Simulation summary

r2SCAN predicts that ordered Mg₀.₂Cd₀.₈O (C2/m, No. 12) has a density of 7.46 g/cm³, an energy above competing phases of 44 meV/atom and a cohesive energy of 3.58 eV/atom.

r²SCAN+rVV10 predicts that LiLaYTiO₅Cl (P4/nmm, No. 129) has a density of 4.77 g/cm³ and a cohesive energy of 6.47 eV/atom.